Simulation summary

HSE gives C6H4O4N2 (space group No. 2) a calculated band gap of 3.47 eV.